DFT-HSE06 predicts that H$_\text{i}$-N$_\text{i}$ in baddeleyite-type HfO$_{2}$ (charge +1, spin 1/2, about C1 symmetry, nucleus: Hf with 7 O at 2.05 to 2.33 Å and 1 N at 2.18 Å, 2.18 Å from the atom with the most spin) (remark: this charge is never the stable one; the isotropic part lacks core polarization) has a smallest-magnitude principal value of the ¹⁷⁷Hf hyperfine tensor of -11.7 MHz, an intermediate-magnitude principal value of the ¹⁷⁷Hf hyperfine tensor of -12.7 MHz and a ¹⁷⁷Hf A-tensor eigenvalue of largest magnitude of -12.9 MHz.